1. amorphous Al₂O₃ with 7.2 OH/nm², reaction C4H12NOSi* + H* → C4H13NOSi at a full inhibitor layer of bis(dimethylamino)dimethylsilane (bound by SiMe2(NMe2)2 + H* → SiC4H12N* + C2H7N; 1.8 per nm²), 1.11 nm² of surface per supercell: r2SCAN+rVV10 (remark: one patch of a glass that a learned potential made; the slab has a lower form) Bader charge on the reacting Al atom in the transition state 2.59 e, Bader charge on the reacting H atom in the transition state 0.64 e